According to r²SCAN, HfCrAgS4 [#8] has a computed least direct gap slope with log volume of 0.41 eV, a log moment slope with log volume of 0.17 and a hydrostatic bulk modulus of 45.8 GPa.
At the r²SCAN+rVV10 level, W2MoSe4S2 [P3m1] shows a computed least direct gap slope with log volume of -1.49 eV and a hydrostatic bulk modulus of 35.4 GPa.
According to r²SCAN+U, La2AlCrO6 [C2/m] has a computed least direct gap slope with log volume of -2.84 eV, a log moment slope with log volume of 0.17 and a hydrostatic bulk modulus of 196 GPa.
According to r²SCAN, InCa2S4 [#2] has a computed least direct gap slope with log volume of 0.08 eV and a hydrostatic bulk modulus of 38.4 GPa.
According to r²SCAN, Pt5Tl2S6 [#14] has a computed least direct gap slope with log volume of -0.84 eV and a hydrostatic bulk modulus of 71.0 GPa.
At the r²SCAN level, NbNaKOF5 [#33] shows a computed least direct gap slope with log volume of 0.07 eV and a hydrostatic bulk modulus of 29.7 GPa.
At the r²SCAN level, ZnAs2 (zinc diarsenide) [#96] shows a computed least direct gap slope with log volume of -3.00 eV and a hydrostatic bulk modulus of 61.5 GPa. In the lab, ZnAs2 (P21/c) shows a bulk modulus of 56 GPa.
According to r²SCAN, K2Cu3P4O12F4 [P21/c] has a computed least direct gap slope with log volume of -0.45 eV, a log moment slope with log volume of 0.09 and a hydrostatic bulk modulus of 34.4 GPa.
At the r²SCAN+rVV10 level, Cu2GeF8 [C2/m] shows a computed least direct gap slope with log volume of 0.88 eV, a log moment slope with log volume of 0.08 and a hydrostatic bulk modulus of 33.3 GPa.
At the r²SCAN+rVV10 level, ZrP2S7 [#70] shows a computed least direct gap slope with log volume of 2.87 eV and a hydrostatic bulk modulus of 17.9 GPa.
According to r²SCAN, La2SiO5 (lanthanum monosilicate) [#14] has a computed least direct gap slope with log volume of -2.00 eV and a hydrostatic bulk modulus of 88.0 GPa.
According to r²SCAN, La2Ti2O7 (lanthanum dititanate) [#12] has a computed least direct gap slope with log volume of 0.34 eV and a hydrostatic bulk modulus of 81.5 GPa.
According to r²SCAN+rVV10, C12H14N4S2 [P-1] has a computed least direct gap slope with log volume of 1.27 eV and a hydrostatic bulk modulus of 11.0 GPa.
At the r²SCAN+U level, NiZnTe3O8 [#5] shows a computed least direct gap slope with log volume of 0.98 eV, a log moment slope with log volume of 0.00 and a hydrostatic bulk modulus of 55.6 GPa.
According to r²SCAN, Ba3BiHf2O9 [P-3m1] has a computed least direct gap slope with log volume of -10.9 eV, a log moment slope with log volume of 0.10 and a hydrostatic bulk modulus of 149 GPa.
According to r²SCAN+rVV10, alpha-Bi2O2(SeO3) [Aem2] has a computed least direct gap slope with log volume of 5.69 eV and a hydrostatic bulk modulus of 50.2 GPa.